First-principles data

crystal & space group & case & functional & remark & result \\
\hline
copper tin oxide CuSnO$_2$ & P4mm & - & rev-vdW-DF2 & - & a-axis length 3.849 Å; cell length c 4.196 Å; crystallographic density D$_x$ 5.722 g/cm³; average distance from each atom to its closest neighbor 2.031 Å; min. Cu–1NN distance 1.956 Å; longest Cu–neighbour distance in the first coordination sphere 1.956 Å \\
Ga$_2$GeSiO$_7$ & Cm & - & SevenNet-l3i5 (machine-learned potential) & without LO-TO splitting & highest phonon wavenumber at q = 0 (without LO–TO splitting) 1008 cm^-1 \\
beta-diplatinum silicide & - & (0001) in-plane biaxial strain of -4.5%, no out-of-plane cell relaxation & PBEsol & - & average distance from each atom to its closest neighbor 2.356 Å; min. Pt–1NN distance 2.297 Å; longest Pt–neighbour distance in the first coordination sphere 2.788 Å \\
MoVS2Te2 & P3m1 & - & PBE+D3(BJ) & - & electronic density of states near the Fermi level (within about 0.2 eV) 0.278 states/eV per atom; spin polarisation near the Fermi level -57.32 %; largest on-site spin moment 0.698 μ_B \\
intermetallic TaV$_2$W$_3$ & Cmmm & - & LDA & - & formation enthalpy -0.06 eV atom⁻¹ \\
Nb$_3$CN$_2$ & Immm & - & r2SCAN & doubtful: it includes the strain energy of another functional's geometry & total-energy difference E − E(ordered Pmmn) -19.59 meV/atom \\
titanium zirconium silicide Ti$_2$ZrSi$_2$ & I4/mmm & - & PBEsol & - & average volume per atom 16.3 A^3/atom \\
hafnium ditelluride (HfTe$_2$) & P$\bar{3}$m1 & uniaxial [1$\bar{1}$00] strain of -4.5% & LDA & without LO-TO splitting & highest phonon wavenumber at q = 0 (without LO–TO splitting) 191 cm^-1 \\
CdZnS2 & P3m1 & - & LDA & - & average volume per atom 21.2 A^3/atom \\
hafnium zirconium tantalum oxide HfZr$_2$TaO$_8$ & P$\bar{4}$m2 & (100) in-plane biaxial strain of -3% & PET-OMAD-S (machine-learned potential) & - & average volume per atom 10.4 A^3/atom \\
GaAlN2 & P4/mmm & -0.8% biaxial strain in the (001) plane & PBE0@PBE & - & calculated VBM–CBM gap 3.15 eV \\
intermetallic Fe$_5$Pt$_2$Ni$_3$ & P2/m & - & r2SCAN & - & calculated VBM–CBM gap 0.00 eV \\